We ran HISS+SOC on Na2PbCl6 [P-3m1] and found that its average electron effective mass is 0.69 m₀.
We ran WC on Tl3ClBr2 [P-3m1] (remark: doubtful) and found that its average electron effective mass is 0.34 m₀.